First-principles data

| Formula | Space group | Case | Theory | Valence band maximum below the vacuum level [eV] |
|---|---|---|---|---|
| Rb2CdSbH | P21/m | (010) surface, 4.7 Å film | GGA-PBEsol | 2.65 |
| ordered Mg0.2Zn0.8O | Immm, no. 71 | (010) surface plane, 6.4 Å thin film | HISS | 6.27 |
| K2PuCl6 | C2/m, no. 12 | (110) surface plane, 11.7 Å thin film | HSE | 8.22 |
| Sc4Ga2O | I4/mmm | (100) surface, 4.2 Å film | r²SCAN+D3(BJ)-ATM | 2.96 |